First-principles data

crystal; space group; case; functional; result
cadmium titanium oxide (CdTiO3); #62; (012) facet; r²SCAN; surface energy σ 1.10 J/m^2
lanthanum scandium nickel silicide (LaScNi2Si2); #164; -; r²SCAN; ΔEf -0.84 eV per atom
barium silicide (BaSi); #63; -; r²SCAN; magnetic moment per atom 0.00 Bohr magnetons per atom
copper vanadium oxide (CuV2O6); #2; -; HSE06, on the structure from r2SCAN+U; ion-clamped dielectric constant 4.53
In2AlN3; Cmc21; -; PBEsol; "ρ 6.10 g/cc; formation energy with respect to competing phases 14 meV/atom"
CdIn4Sb4S; #82; (130) facet; r2SCAN+rVV10; surface energy σ 0.56 J/m^2
Ca5(PO4)3; #176; -; r²SCAN; cell volume per atom 13.3 Å^3/atom
mercury tungsten oxide (Hg3WO6); #2; -; HSE06, with r2SCAN's spin-orbit correction; theoretical photodiode band gap 1.86 eV